First-principles data

the reaction Rh(C2H4)* → Rh* + C2H4* on Si-terminated MnP-type RhSi(011) (axes b < a < c) by optB88-vdW//rev-vdW-DF2 (remark: the same calculation in rev-vdW-DF2 missed its lab check) -> activation energy from the adsorbed reactant 1.25 eV